DFT results

Formula	Space group	Theory	Formation energy from the elements [eV per atom]
Al2Ba3Sb4	#12	r²SCAN+rVV10	-0.91
Er4Si2O7S3	#141	r2SCAN meta-GGA	-3.19
TiMnCaSrO6	#28	r²SCAN+U	-2.98
MgAu2F8	C2/m	r²SCAN+rVV10	-1.91